{"formula": "tetragonal CuVGe₂", "sg": "P4/nmm", "xc": "DFT (r2SCAN)", "permittivity at 633 nm (ε1)": 8.7, "permittivity at 633 nm (ε2)": 29}
{"formula": "hexagonal InLaO₃", "sg": "P6₃/mmc", "xc": "DFT (r2SCAN)", "electron density of states mass [m_e]": 0.41, "effective density of conduction states at 300 K [per cm³]": 6.5e+18, "distance to the next conduction band [eV]": 0.67, "hole mass [m_e]": 3.1, "hole density of states mass [m_e]": 16, "effective density of valence states at 300 K [per cm³]": 1.6e+21}
{"formula": "rhombohedral Ru₃V₂Ge₂", "sg": "R3m", "xc": "DFT (r2SCAN)", "shear modulus [GPa]": 95.2, "Young's modulus [GPa]": 251, "Poisson ratio": 0.32, "density [g/cm³]": 9.03, "hydrostatic bulk modulus [GPa]": 229, "universal anisotropy index": 0.11}
{"formula": "orthorhombic Cr₂NpGe₂", "sg": "Immm", "xc": "DFT (r2SCAN)", "largest spin moment within a sphere [μB]": 3.72}
{"formula": "monoclinic Cu₄Pt₂Pd₅", "sg": "C2/m", "xc": "DFT (r2SCAN)", "states at the Fermi level [per eV per atom]": 0.93}
{"formula": "NaBa2O", "sg": "Cmme", "xc": "r2SCAN+rVV10", "electrons per atom (filled shells, Ba 5p)": 5.9, "band centre from the Fermi level (filled shells, Ba 5p) [eV]": -14.06, "electrons per atom (filled shells, O 2p)": 5.2, "band centre from the Fermi level (filled shells, O 2p) [eV]": -3.81}
{"formula": "CaWN3", "sg": "C2/m", "xc": "DFT (r2SCAN)", "electron mass (at 13° from a) [m_e]": 0.59, "electron mass (along b) [m_e]": 0.75, "electron mass (at 13° from the normal to the ab plane) [m_e]": 2.4}
{"formula": "CsCuAlF6", "sg": "Pnma", "xc": "DFT (r2SCAN)", "mean electron mass [m_e]": 14.00}
{"formula": "Sr3Mg3Ga8", "sg": "Immm", "xc": "DFT (r2SCAN)", "volume [Å³/atom]": 22.1}
{"formula": "polar orthorhombic ZrO₂", "xc": "DFT (r2SCAN)", "mean electron mass [m_e]": 2.40}
{"formula": "tetragonal IrV₂Nb", "sg": "P4₂/mmc", "xc": "DFT (r2SCAN)", "absorption of a small sphere in water (400 to 700 nm) [μm²/μm³]": 9.7, "absorption of a small sphere in water (700 to 1350 nm) [μm²/μm³]": 2.8}
{"formula": "trigonal CaI₂·6H₂O", "sg": "P321", "xc": "r2SCAN+rVV10", "nearest neighbours (O–H) [Å]": 0.97, "nearest neighbours (Ca–O) [Å]": 2.41, "nearest neighbours (H–I) [Å]": 2.58}
{"formula": "rhombohedral Sn₂Ga", "sg": "R3̄m", "xc": "DFT (r2SCAN)", "electrons per atom (filled shells, Sn 5p)": 2.4, "band centre from the Fermi level (filled shells, Sn 5p) [eV]": -3.25}
{"formula": "monoclinic Au₂NiY₈", "sg": "C2/m", "xc": "DFT (r2SCAN)", "mean Bader charge (Y) [e]": 1.15, "mean Bader charge (Ni) [e]": -3.03, "mean Bader charge (Au) [e]": -3.07}
{"formula": "cubic Ir₄Sr₃Ge₄", "sg": "I4̄3m", "xc": "DFT (r2SCAN)", "unscreened plasma energy of free electrons [eV]": 2.17, "lowest plasmon [eV]": 13.73, "sunlight absorbed by an opaque piece [%]": 53, "daylight through a 10 nm film [%]": 36, "mean interband ε2 from 800 to 2500 nm": 25}
{"formula": "C24H22Cl2CoN6O2", "sg": "P-1", "xc": "r2SCAN+rVV10", "electron density of states mass [m_e]": 8.7, "effective density of conduction states at 300 K [per cm³]": 6.5e+20, "distance to the next conduction band of its spin [eV]": 0.48, "distance to the conduction bottom of the other spin [eV]": 0.53, "hole density of states mass [m_e]": 13, "effective density of valence states at 300 K [per cm³]": 1.2e+21}
{"formula": "orthorhombic CuPrSrTe₃", "sg": "Cmcm", "xc": "r2SCAN+rVV10 shifted to the HSE06 gap", "remark": "4f levels left out", "calculated onset above band gap [eV]": 0.51, "onset of direct absorption at 10 per μm [eV]": 2.70, "direct absorption at 589 nm [per μm]": 4.6, "efficiency of an ideal solar cell 0.5 μm thick by direct absorption [%]": 17.8}
{"formula": "monoclinic Au₂FeCuO₆", "sg": "C2/c", "xc": "r2SCAN+U", "calculated band gap [eV]": 0.19}
{"formula": "tetragonal IrRhLaSi₂", "sg": "I4̄m2", "xc": "DFT (r2SCAN)", "field gradient Vzz (La) [×10²¹ V/m²]": -6.88, "field gradient's asymmetry (La)": 0.00, "quadrupole coupling size (La) [MHz]": 34.3, "highest NQR line (La) [MHz]": 7.34, "field gradient Vzz (Rh) [×10²¹ V/m²]": -4.12, "field gradient's asymmetry (Rh)": 0.00}
{"formula": "Rb2PdTe3O12", "sg": "R-3m", "xc": "DFT (r2SCAN)", "nearest neighbours (Te–O) [Å]": 1.89, "nearest neighbours (Pd–O) [Å]": 1.99, "nearest neighbours (Rb–O) [Å]": 2.99}
{"formula": "rhombohedral Y₃S₂", "sg": "R3̄c", "xc": "DFT (r2SCAN)", "mean Bader basin volume (Y) [Å³]": 22.6, "mean Bader basin volume (S) [Å³]": 27.7}
{"formula": "Ca6IrZn2", "sg": "P21/c", "xc": "DFT (r2SCAN)", "volume [Å³/atom]": 31.4}
{"formula": "triclinic Lu₂CuS₂O₁₄Te₂", "sg": "P1̄", "xc": "r2SCAN+U", "electrons per atom (filled shells, Te 5s)": 1.4, "band centre from the valence band top (filled shells, Te 5s) [eV]": -8.10, "electrons per atom (filled shells, Te 5p)": 1.9, "band centre from the valence band top (filled shells, Te 5p) [eV]": -4.08, "electrons per atom (filled shells, S 3p)": 1.2, "band centre from the valence band top (filled shells, S 3p) [eV]": -6.29}
{"formula": "trigonal Ag₃BaSb₂", "sg": "P3̄m1", "xc": "r2SCAN+rVV10", "volume [Å³/atom]": 25.6}
{"formula": "rhombohedral Np₃AgRb₂O₁₂", "sg": "R3̄m", "xc": "r2SCAN shifted to the HSE06 gap + SOC", "refractive index at 589 nm (across c)": 2.45, "refractive index at 589 nm (along c)": 2.30}
{"formula": "rhombohedral CuPdRh₂Sc₄", "sg": "R3̄m", "xc": "DFT (r2SCAN)", "permittivity at 633 nm (ε1)": -3.9, "permittivity at 633 nm (ε2)": 10}
{"formula": "hexagonal RbBaCO₃F", "sg": "P6̄m2", "xc": "DFT (r2SCAN)", "field gradient Vzz (Rb) [×10²¹ V/m²]": -2.96, "field gradient's asymmetry (Rb)": 0.00, "quadrupole coupling size (Rb) [MHz]": 9.56, "highest NQR line (Rb) [MHz]": 4.78, "field gradient Vzz (Ba) [×10²¹ V/m²]": -0.185, "field gradient's asymmetry (Ba)": 0.00}
{"formula": "RbYbHfF7", "sg": "Cmcm", "xc": "DFT (r2SCAN)", "permittivity at 633 nm (ε1)": 2.2, "permittivity at 633 nm (ε2)": 0.07}
{"formula": "monoclinic FeSe₂O₆", "sg": "P2₁/c", "xc": "r2SCAN+U", "elastic constant (C11) [GPa]": 100, "elastic constant (C12) [GPa]": 20.7, "elastic constant (C13) [GPa]": 20.3, "elastic constant (C22) [GPa]": 25.9, "elastic constant (C23) [GPa]": 20.7, "elastic constant (C33) [GPa]": 37.4}
{"formula": "tetragonal La₂SbN", "sg": "P4/nmm", "xc": "r2SCAN+rVV10", "reflectance (450 nm) [%]": 35, "reflectance (550 nm) [%]": 35, "reflectance (633 nm) [%]": 35, "reflectance (650 nm) [%]": 35}
{"formula": "tetragonal Sn₂Mg₆Ba", "sg": "P4/mmm", "xc": "DFT (r2SCAN)", "mean Bader basin volume (Ba) [Å³]": 29.5, "mean Bader basin volume (Mg) [Å³]": 18.3, "mean Bader basin volume (Sn) [Å³]": 50.3}
{"formula": "trigonal ordered Ba₀.₅Ca₀.₅AgBi", "sg": "P3̄m1", "xc": "hybrid DFT (HSE06)", "calculated band gap with spin-orbit coupling [eV]": 0.00}